DFT (r2SCAN) predicts that Li₅O₅Ta (C2/c) has a position of the strongest infrared absorption band of 654 1/cm, a maximum IR mode intensity of 876 km/mol, a combined IR intensity of all vibrational modes of 6698 km/mol and a highest longitudinal-optic (LO) polar mode frequency of 845 1/cm.
DFT (r2SCAN) predicts that Ba₃Bi₂O₆ (I4/mmm) has a position of the strongest infrared absorption band of 160 1/cm, a maximum IR mode intensity of 5021 km/mol, a combined IR intensity of all vibrational modes of 14275 km/mol and a highest longitudinal-optic (LO) polar mode frequency of 635 1/cm.